| crystal | symmetry | method | formation enthalpy [eV atom⁻¹] |
|---|---|---|---|
| Zr-Cd compound Zr3Cd2 | #139 | GGA-PBEsol | -0.15 |
| RhZr3Te3 | P63/m | r2SCAN+rVV10 | -0.80 |
| NaTaS2 | P63/mmc | r²SCAN | -1.36 |
| LiBa2Bi2Sb (lithium barium bismuth antimonide) | #107 | r2SCAN+rVV10 | -0.91 |